Calculated properties

When In2Al3P5 in Imm2 (+2% biaxial strain in the (100) plane) is calculated with HSE06@PBE, the calculated smallest direct gap is 1.828 eV. We ran HSE06@PBE on K2SrH2Br2 in No. 123 (at a pressure of 2 GPa) and found that its calculated smallest direct gap is 3.956 eV. We ran PBE on CdMg5O6 in Cm and found that its calculated smallest direct gap is 2.097 eV. We ran PBE on a sheet of PtPdS4 (-3% biaxial strain in its plane) and found that its calculated smallest direct gap is 1.269 eV. When Cu2O in Pn-3m (+4.5% uniaxial strain along [110]) is calculated with PBE, the calculated smallest direct gap is 0.331 eV. Measurements on unstrained Cu2O (cuprite, Pn-3m) find a band gap of 2.17 eV. We ran mBJ on Al3PAs2 in No. 156 ((0001) in-plane biaxial strain of +0.5%) and found that its calculated smallest direct gap is 2.893 eV. When cubic BaTiO3 (uniaxially strained by +1% along [001]) is calculated with GW (G0W0 from PBE), the calculated smallest direct gap is 3.148 eV. As measured, unstrained BaTiO3 (Pm-3m) has a band gap of 3.41 eV (thermal gap from high-temperature equilibrium conductivity (above 600 C), conductivity minimum vs PO2). When wurtzite BeSe in P63mc is calculated with r2SCAN, the calculated smallest direct gap is 4.574 eV. Experimentally, BeSe (zincblende, F-43m) has a smallest direct gap of 5.5 eV (direct gap at zone centre). We ran GW (G0W0 from PBE) on ordered Sc0.5Al0.5N in No. 156 and found that its calculated smallest direct gap is 4.529 eV. We ran HSE06@PBE on GeSi5 in Pmma (-2.4% uniaxial strain along [010]) and found that its calculated smallest direct gap is 0.999 eV. When In2GaAlN4 in No. 82 (sheared by +4.5% between the [100] and [001] axes) is calculated with GLLB-SC, the calculated smallest direct gap is 1.833 eV. We ran PBE on Cs2LiInCl6 in No. 225 and found that its calculated smallest direct gap is 2.770 eV.